Simulation summary

[optB86b-vdW on r2SCAN geometries] ZrN (space group #225), Bi solute, rich limits set by the pure elements or spontaneous vacancies, ignoring other compounds (remark: the same calculation in r2SCAN missed its lab check): equilibrium activation energy of diffusion by Zr vacancies, from its most stable site (Zr-rich) = 6.80 eV, equilibrium activation energy of diffusion by N vacancies, from its most stable site (Zr-rich) = 3.69 eV, equilibrium activation energy of diffusion by Zr vacancies, from its most stable site (N-rich) = 3.98 eV, equilibrium activation energy of diffusion by N vacancies, from its most stable site (N-rich) = 12.15 eV